WMo3S3Se5 (P3m1), (0001) in-plane biaxial strain of -1.5% by GFN1-xTB (tight binding) (remark: doubtful: it relaxed to a cell whose proportions differ from the given one's by over 8%) -> CBM effective mass 1.03 m_0